DFT-HSE06 run on Ag3Pt13 (Amm2) finished: electronic DOS in a window of about ±0.4 eV centered on the Fermi energy = 0.840 states/eV per atom
DFT-PBEsol run on VMoSe4 (Pmma) finished: electronic DOS in a window of about ±0.4 eV centered on the Fermi energy = 0.595 states/eV per atom
HSEsol run on AlZrSr2O6 (I4/mmm), S incorporated on the O sublattice, site fraction 1/18 (remark: doubtful: the cell isn't fully relaxed) finished: electronic DOS in a window of about ±0.4 eV centered on the Fermi energy = 0.332 states/eV per atom
DFT-PBEsol run on Sc5SeS5 (P-1) finished: electronic DOS in a window of about ±0.4 eV centered on the Fermi energy = 0.371 states/eV per atom
DFT-PBEsol run on Y2CuCo3Ge4 (P-4m2), neutral Co vacancy (5-fold site), 30-atom cell finished: electronic DOS in a window of about ±0.4 eV centered on the Fermi energy = 0.714 states/eV per atom, spin polarization P close to the Fermi level = -9.22 %, largest atomic spin magnetic moment = 0.721 Bohr magnetons
MS-PBEl run on Ta6Nb2CN3 (P2/m) finished: electronic DOS in a window of about ±0.4 eV centered on the Fermi energy = 0.393 states/eV per atom
DFT-HSE06 run on RuTiP (P31m), S incorporated on the P sublattice (next to 6 Ru and 3 Ti), site fraction 1/9 finished: electronic DOS in a window of about ±0.4 eV centered on the Fermi energy = 0.388 states/eV per atom
DFT-r2SCAN run on Ga3NiLa4 (Pmm2), Zr incorporated on the La sublattice (9-fold site), site fraction 1/16 finished: electronic DOS in a window of about ±0.4 eV centered on the Fermi energy = 0.882 states/eV per atom
optPBE-vdW run on BaMgPt2In (I-4m2), Cd substituting for In, 1 in 5 finished: electronic DOS in a window of about ±0.4 eV centered on the Fermi energy = 0.462 states/eV per atom
optB86b-vdW run on V12CuGe3 (Pmmm) finished: electronic DOS in a window of about ±0.4 eV centered on the Fermi energy = 1.311 states/eV per atom
WC run on TiTaSn4 (I4/mcm), Bi substituting for Ta, 1 in 4 finished: electronic DOS in a window of about ±0.4 eV centered on the Fermi energy = 0.674 states/eV per atom
HSE12 run on Zn7Ir5Sr (C2), neutral vacant Ir site (next to 4 Ir and 6 Zn), supercell of 26 atoms finished: electronic DOS in a window of about ±0.4 eV centered on the Fermi energy = 0.299 states/eV per atom
DFT-HSE06 run on La5Ge2Te (Fmmm) finished: electronic DOS in a window of about ±0.4 eV centered on the Fermi energy = 0.955 states/eV per atom
DFT-HSE06 run on A15 SnTa3, Bi incorporated on the Sn sublattice, doped with 25% bismuth finished: electronic DOS in a window of about ±0.4 eV centered on the Fermi energy = 0.682 states/eV per atom
HSE12s run on Ba2CuGa7 (Cmm2) (remark: doubtful) finished: electronic DOS in a window of about ±0.4 eV centered on the Fermi energy = 0.303 states/eV per atom
LDA (VWN) run on SnCu3 (P63/mmc), Ge incorporated on the Sn sublattice, site fraction 1/6 finished: electronic DOS in a window of about ±0.4 eV centered on the Fermi energy = 0.281 states/eV per atom
N12 run on W2BC2 (Imm2) finished: electronic DOS in a window of about ±0.4 eV centered on the Fermi energy = 0.426 states/eV per atom
r2SCAN-L run on tetragonal YSi2 finished: electronic DOS in a window of about ±0.4 eV centered on the Fermi energy = 0.441 states/eV per atom
r2SCAN+SOC run on Y4SiPTe2 (P2/m), neutral vacant Te site (site 1 of 2), supercell of 32 atoms finished: electronic DOS in a window of about ±0.4 eV centered on the Fermi energy = 0.344 states/eV per atom
HISS run on ScGe (Pnma) finished: electronic DOS in a window of about ±0.4 eV centered on the Fermi energy = 0.339 states/eV per atom
DFT-r2SCAN run on PtVTi2N (Cmmm) (remark: doubtful: the average over energy may be far from the value at the Fermi level itself, and can even change the other way) finished: electronic DOS in a window of about ±0.4 eV centered on the Fermi energy = 0.735 states/eV per atom
optPBE-vdW run on ZrSc2S3 (P63/mmc), neutral Sc self-interstitial, supercell of 36 atoms finished: electronic DOS in a window of about ±0.4 eV centered on the Fermi energy = 0.527 states/eV per atom
DFT-HSE06 run on Ni7W (P-6m2), Pd incorporated on the Ni sublattice (site 3 of 3), site fraction 1/21 finished: electronic DOS in a window of about ±0.4 eV centered on the Fermi energy = 0.564 states/eV per atom
OFR2 run on Ir2FeCr (Pmm2), W incorporated on the Cr sublattice, site fraction 1/8 (remark: doubtful) finished: electronic DOS in a window of about ±0.4 eV centered on the Fermi energy = 0.877 states/eV per atom, spin polarization P close to the Fermi level = -12.89 %, total magnetic moment per cell = 8.091 Bohr magnetons, largest atomic spin magnetic moment = 2.634 Bohr magnetons
DFT-r2SCAN run on PdRhIrFe (P4mm) finished: electronic DOS in a window of about ±0.4 eV centered on the Fermi energy = 0.930 states/eV per atom, largest atomic spin magnetic moment = 3.221 Bohr magnetons
DFT-HSE06 run on AlIn2Hf9 (P4/mmm), neutral vacant In site, supercell of 24 atoms finished: electronic DOS in a window of about ±0.4 eV centered on the Fermi energy = 0.705 states/eV per atom
DFT-PBEsol run on Cu3BeS4 (P-43m) finished: electronic DOS in a window of about ±0.4 eV centered on the Fermi energy = 0.586 states/eV per atom, BeS–CuS mixing energy (F-43m endmembers as reference) = 28.00 meV/atom
DFT-PBEsol run on In6P2As3Sb (P2/m), neutral vacant As site (site 1 of 2), supercell of 24 atoms finished: electronic DOS in a window of about ±0.4 eV centered on the Fermi energy = 0.424 states/eV per atom
SG4 run on Al2Co4NbTi (P-4m2), Ta incorporated on the Nb sublattice, site fraction 1/4 finished: electronic DOS in a window of about ±0.4 eV centered on the Fermi energy = 0.826 states/eV per atom
DFT-HSE06 run on Mn4WTi (F-43m) finished: electronic DOS in a window of about ±0.4 eV centered on the Fermi energy = 0.809 states/eV per atom
DFT-HSE06 run on AgAu2Nb (Cm), neutral vacant Nb site, supercell of 36 atoms finished: electronic DOS in a window of about ±0.4 eV centered on the Fermi energy = 0.438 states/eV per atom
DFT-HSE06 run on BiPtBaO6 (P312) (remark: doubtful: the cells may differ in a second way, such as a distortion that only some of them made, so their differences needn't come from the stated change) finished: electronic DOS in a window of about ±0.4 eV centered on the Fermi energy = 0.560 states/eV per atom